Simulation summary

HSE06 hybrid DFT run on monoclinic HfO2, V_O-Sr_Hf complex (remark: the host may rearrange around Sr_Hf–v_O(+2); a lower state of Sr_Hf–v_O(+2) may be missing; the host may rearrange around Sr_Hf(0)) finished: binding energy (positive if they attract) (Sr_Hf(0) + v_O(+2) → Sr_Hf–v_O(+2)) = 1.09 eV